Task: estimate the DFT (PBEsol) result for In5SnSb2AsTe [P1].
Answer: E_f -0.10 eV atom⁻¹

Task: estimate the DFT-LDA result for FeRh4ZnIn2 [P4/mmm] (remark: doubtful: it includes the strain energy of another functional's geometry).
Answer: E_f -0.32 eV atom⁻¹

Task: estimate the HSE06 hybrid DFT result for In2Ga2BAs5 [C2].
Answer: E_f -0.18 eV atom⁻¹

Q: What does OFR2 give for V6N [P-31m] (remark: doubtful: it includes the strain energy of another functional's geometry)?
A: The E_f is -0.34 eV atom⁻¹.

Task: estimate the SevenNet-0 (machine-learned potential) result for K7In5Sb4O16 [P2].
Answer: E_f -1.40 eV atom⁻¹

Q: What does MS-PBEl give for In3AsSb2 [P-3m1] (P-3m1 order with 17% unlike pairs) (remark: doubtful: it includes the strain energy of another functional's geometry)?
A: The E_f is -0.01 eV atom⁻¹.

Task: estimate the r²SCAN+rVV10 result for Pt2Ni9Ge [I4/mmm] (I4/mmm order with 67% unlike pairs) (remark: doubtful: it includes the strain energy of another functional's geometry).
Answer: E_f -0.13 eV atom⁻¹

Q: What does r2SCAN meta-GGA give for VNb2Cr2N5 [Imm2] (remark: doubtful: it includes the strain energy of another functional's geometry)?
A: The E_f is -1.01 eV atom⁻¹.

Task: estimate the LAK result for Cd6Si2NF [Fm-3m] (remark: doubtful: it includes the strain energy of another functional's geometry).
Answer: E_f 0.23 eV atom⁻¹

Q: What does PET-OMat-S (machine-learned potential) give for YNiAl4Sn2 [R-3m]?
A: The E_f is -0.33 eV atom⁻¹.

Task: estimate the r2SCAN meta-GGA result for Sr3Fe2CuO8 [Pmmm].
Answer: E_f -2.20 eV atom⁻¹

Task: estimate the WC result for Sr6In2O [Fm-3m].
Answer: E_f -0.82 eV atom⁻¹

Task: estimate the SevenNet-0 (machine-learned potential) result for K7Ag5Sb4O16 [P2].
Answer: E_f -1.26 eV atom⁻¹

Task: estimate the rMS-RPBEl result for Mn6BSi2 [P-62m] (ferromagnetically ordered).
Answer: E_f -0.28 eV atom⁻¹

Q: What does MACE-MPA-0 (machine-learned potential) give for WFeIr6 [P4/mmm]?
A: The E_f is -0.21 eV atom⁻¹.

Task: estimate the r2SCAN meta-GGA result for Ba3Bi4O9 [R32] (remark: doubtful: it includes the strain energy of another functional's geometry).
Answer: E_f -1.94 eV atom⁻¹